First-principles data

When S at the N position (S_N) in GaN is calculated with HSE06, the r_min(S–Ga), charge state q = +1 is 2.24 Å and the displacement of S from the lattice site in charge state +1 is 0.05 Å.